Calculated properties

formula  symmetry  system  functional  remark  result
La6P5S  C2/m, No. 12  -  optB88-vdW  doubtful: it includes the strain energy of another functional's geometry  E_f -1.82 eV atom⁻¹
GdP  -  (001) film, about 8 Å thick, with La for the outermost Gd  PBEsol  -  work function 3.20 eV
Co2Sc5Te  Fmmm, No. 69  point defect Ta_Sc (4-fold site), sublattice concentration 1/20  r2SCAN  -  lattice constant a 9.539 Å; b 9.630 Å; c 13.74 Å; average nearest-neighbor distance at the 4-coordinate dopant site 2.434 Å; change in cell volume per atom -0.722 %
BLaPt3  P4mm, No. 99  point defect Au_Pt (9-fold site), doped with 16.7% gold  optB86b-vdW  -  electronic DOS in a window of about ±0.4 eV centered on the Fermi energy 0.410 states/eV per atom
Ga2AlP3  Cm  neutral Ga vacancy (site 4 of 4), 36-atom cell  PBEsol  doubtful: the moment doesn't fit the electron count, so bands are partly filled on this k-mesh  net spin magnetization integrated over the cell 1.307 μB; maximum local spin moment 0.198 μB
Na3Ba3As2Bi  -  (10-10) film, about 7 Å thick (on the ordered crystal's own axes), with Ca for the outermost Ba  HSE06  -  theoretical energy gap 0.58 eV
MgCd3SSe3  Cm  Ga substituting for Mg, 1 in 4  r2SCAN  -  theoretical largest gap near E_F 1.187 eV; theoretical HOMO-LUMO energy gap ΔE_HL 0.000 eV
InAl4As3Sb2  Imm2  (010) surface, 8.4 Å film  PBEsol+D3  doubtful: it includes the strain energy of another functional's geometry  surface formation energy 0.83 J m⁻²
GeC  P-6m2  -  TASK  -  theoretical largest gap near E_F 0.981 eV; theoretical HOMO-LUMO energy gap ΔE_HL 0.981 eV
CaO6Ru2  P-31m, No. 162  -  SOGGA  doubtful: it includes the strain energy of another functional's geometry  E_f -1.48 eV atom⁻¹
TiV5  Cmmm, No. 65  -  LDA  -  electronic DOS in a window of about ±0.2 eV centered on the Fermi energy 1.732 states/eV per atom
InLa6Sn2  P-62m, No. 189  (10-10) facet, 22.6 Å thick film  PET-OMat-S (machine-learned potential)  -  surface formation energy 0.70 J m⁻²
Ge4Pt3RuSr2  P-4m2, No. 115  -  r2SCAN  -  lattice constant a 4.301 Å; c 10.43 Å
Ge2OF4  Cc  neutral F vacancy (site 4 of 4), 28-atom cell  HSE06  doubtful: the result may have an error that comes from the set-up or the analysis  maximum local spin moment 0.136 μB
Ag2AuMg3  -  (101)-oriented slab, around 9 Å thick, {310} surface in the parent cubic setting, substitutional Cu on the outermost Ag sites  r2SCAN  -  theoretical energy gap 0.00 eV
Al2C3Hf2Ti3  R-3m, No. 166  point defect Sc_Ti (3-fold site), sublattice concentration 1/12  SevenNet-l3i5 (machine-learned potential)  -  energy of substitution 0.51 eV